PBEsol + Landauer transport predicts that tin incorporated on nickel sites at the Σ9 symmetric tilt GB (plane (221), rotation axis [1-10]) in CsCl-type NiAl (solute coverage of 1.35 nm⁻²) (remark: the same calculation in r2SCAN missed its lab check on pure metals' clean boundaries; a lower structure may exist; may not be converged) has a specific resistance added to the clean boundary's of -0.010 fΩ m², a specific resistance of 1.05 fΩ m², a mean electron reflection probability of 52.9 % and a Landauer conductance per area of 0.5013 ×10¹⁵ S/m².